Calculations on monoclinic In<sub>3</sub>Ga<sub>2</sub>AlP<sub>6</sub> (Cm) with HSEsol yield a calculated E<sub>g</sub> (direct) of 1.782 eV.
With PBE+D3, we obtain for rhombohedral CdZn<sub>4</sub>S<sub>4</sub>Te (R3m) an E<sub>f</sub> of -0.74 eV/atom.
With WC, we obtain for In3Ga3N4As2 (P3m1) a calculated E<sub>gap</sub> of 0.00 eV.
Calculations on hexagonal Hf<sub>2</sub>Zr<sub>2</sub>CN<sub>3</sub> (P-6m2) (on the lattice of Hf2Mo2CN3) with PBE yield a mean density of states in a window of roughly ±0.2 eV centred on E<sub>F</sub> of 0.326 states/eV per atom.